Calculated properties

Crystal & Space group & Case & Method & Remark & Result & experiment \\
\hline
LiAgC$_2$ & P$\bar{6}$m2, No. 187 & (11$\bar{2}$0) facet, 3.8 Å film & DFT-PBEsol & - & computed smallest direct gap 2.982 eV & - \\
BaZn$_3$Ga & I4mm, No. 107 & (100) facet, 9.0 Å film & r²SCAN+D3(BJ)-ATM+SOC & - & surface energy 0.9 J/m2 & - \\
MgIrRhAl & F$\bar{4}$3m, No. 216 & - & DFT-PBEsol & - & density of states within about 0.2 eV of the Fermi level 0.272 states/eV per atom; mean Fermi velocity 9.076 10⁵ m/s; shear modulus (Hill average) 106.0 GPa; Young's modulus (Hill average) 268.0 GPa; elastic constant C11 320.2 GPa; elastic constant C12 123.9 GPa & - \\
stannite Cu$_2$HgGeS$_4$ & I$\bar{4}$2m, No. 121 & Pb substitutional on Hg (Pb$_\text{Hg}$), 1 in 4 & r²SCANh & - & computed widest gap near the Fermi level 0.669 eV; computed gap between filled and empty levels 0.669 eV & undoped Cu2HgGeS4 (high-temperature orthorhombic, Pmn21): band gap 1.6 eV \\
Ag$_2$Sn & C2/m, No. 12 & As substitutional on Sn (As$_\text{Sn}$), 1 in 12 & PET-MAD-S 1.6 (machine-learned potential) & - & substitution energy 0.3 eV & - \\
CsScCdBr6 & P312 & - & HISS & - & computed band gap 4.9 eV & - \\
Ti$_3$MoAl$_2$ & P$\bar{3}$m1, No. 164 & neutral Al-site vacancy (V$_\text{Al}$), 54-atom cell & DFT-r2SCAN & - & largest shift of a host atom 0.278 Å & - \\
KGdS2 & R-3m & (11-20) surface, 8.1 Å film & DFT-PBEsol & - & surface energy 0.7 J/m2 & - \\
SnGe$_4$S$_4$Te & R3m, No. 160 & (11$\bar{2}$0) facet, 5.8 Å film & DFT-r2SCAN & - & computed smallest direct gap 0.757 eV & - \\
YAgSeTe & Cmm2, No. 35 & neutral Ag-site vacancy (V$_\text{Ag}$), 32-atom cell, from the pure elements & DFT-PBEsol & - & defect formation energy 0.8 eV & - \\
Ga6AlP2As5 & Cm & Zn substituting for Ga (site 6 of 6), 1 in 12 & DFT-HSE06 & - & substitution energy 1.2 eV & - \\
CuB2SnO6 & P-1 & - & DD-RSH-CAM & doubtful & computed widest gap near the Fermi level 6.248 eV & - \\
Cu$_6$Zn$_5$Al & Cmmm, No. 65 & (010) facet, 18.9 Å film & DFT-PBEsol & - & work function 4.9 eV & - \\
Fe8Ga & I4/mmm & - & MACE-MPA-0 (machine-learned potential) & without LO-TO splitting & top optical phonon 246 cm-1 & - \\
CsFeI$_4$ & P2$_1$/c, No. 14 & Se substitutional on I (Se$_\text{I}$) (site 4 of 4), 1 in 16 & DFT-r2SCAN & not the ground state & net spin moment of the cell 19 μB; largest spin moment on one atom 3.775 μB & - \\
TiSnS4 & P21/c & (010) surface, 9.2 Å film & PET-MAD-S 1.6 (machine-learned potential) & - & surface energy -0.2 J/m2 & - \\
IrAu5 & P-1 & - & DFT-r2SCAN & doubtful & volume 17 Å³/atom & - \\
YPd$_4$Al$_3$ & R$\bar{3}$m, No. 166 & neutral Pd-site vacancy (V$_\text{Pd}$) (14-fold site), 32-atom cell & DFT-PBEsol & - & density of states within about 0.4 eV of the Fermi level 0.424 states/eV per atom & - \\
In3Ga2As3Sb2 & Imm2 & (010) surface, 4.3 Å film & DFT-HSE06 & - & computed band gap 1.0 eV & - \\
Sr$_2$TeI$_2$ & P$\bar{3}$m1, No. 164 & Se substitutional on Te (Se$_\text{Te}$), 1 in 7 & rVV10 & - & substitution energy -0.6 eV & - \\
Ge$_8$S$_3$Se$_3$Te$_2$ & Cm, No. 8 & - & rVV10 & without LO-TO splitting & top optical phonon 282 cm-1 & - \\
Sc$_2$As & P4/nmm, No. 129 & (100) facet, 11.8 Å film & DFT-r2SCAN & - & surface energy 1.3 J/m2 & - \\
LiVO2 & I41/amd & neutral O interstitial, 32-atom cell & DFT-PBEsol & doubtful: two programs disagree under PBEsol & density of states within about 0.4 eV of the Fermi level 0.387 states/eV per atom & - \\
EuH$_2$ & Pnma, No. 62 & (010) facet, 7.3 Å film & PET-OMat-S (machine-learned potential) & - & surface energy 0.6 J/m2 & - \\
MgLaZn & P-62m & - & v2-sregTM & - & density of states within about 0.2 eV of the Fermi level 0.943 states/eV per atom & - \\
ScIn3Al3N7 & Cm & - & DFT-PBEsol & - & energy of formation -0.8 eV/atom & - \\
Cu$_2$CoTi$_3$S$_8$ & R$\bar{3}$m, No. 166 & P substitutional on S (P$_\text{S}$) (next to 1 Cu and 3 Ti), 1 in 16 & PBEsol+DMFT & - & largest lasting moment of a d shell in the paramagnet 0.486 μB; largest instantaneous moment of a d shell 1.465 μB & - \\
CoPtNi$_2$ & P4mm, No. 99 & (110) facet, 3.7 Å film & HSEsol & - & computed band gap 0.0 eV & - \\
Pt$_5$Ge & C2/m, No. 12 & - & DFT-r2SCAN & - & density of states within about 0.4 eV of the Fermi level 0.726 states/eV per atom & - \\
MnGeCl4 & C2/m & - & MS0 & - & hole mass (harmonic mean over directions) 1.540 m_e; largest spin moment on one atom 4.553 μB & - \\
CePtIn & P$\bar{6}$2m, No. 189 & (10$\bar{1}$0) facet, 13.0 Å film & DFT-HSE06 & - & computed band gap 0.0 eV & bulk CePtIn (P-62m): band gap 0 eV (a metal, no gap) \\
CsKAgSb & Ama2 & (110) surface, 10.2 Å film & DFT-HSE06 & - & ionization energy 2.3 eV & - \\